PBEsol ΔSCF on r²SCAN+rVV10 geometries gives a surface Ti atom (bonded to 5 O, and to O of the adsorbate; 1.5 Å below the adsorbate-free surface's top heavy atom) beside intact adsorbed EtCOOH on hydroxylated (001) face of anatase-phase TiO$_{2}$ bearing 4.7 terminal OH groups per square nanometer (0.78 nm⁻² coverage) (remark: the real surface's full reconstruction is left out; its calibration, in a metal, may not carry over; less sure for a transition metal in a compound) a binding energy E$_{b}$ of the titanium 2p3/2 level with respect to the vacuum level of the surface without adsorbates (calibrated to one measured line) of 463.23 eV.
optB88-vdW on rev-vdW-DF2 geometries predicts that an ordered monolayer of the phosphonic acid C8H19O3P (R-PO(OH)2 → RPO3H* + ½ H2, R = octyl) on pristine (0001) facet of Ti (packing density 3.85 molecules/nm², 2 per supercell) (remark: this kind of calculation missed its lab check; r2SCAN+rVV10's magnetism here may be an artefact; such changes were mostly too negative; noisy by about 0.05 eV; a packing with broken molecules is lower, so the layer may not last; without spin, though the layer may be magnetic) has a ΔΦ of -2.05 eV.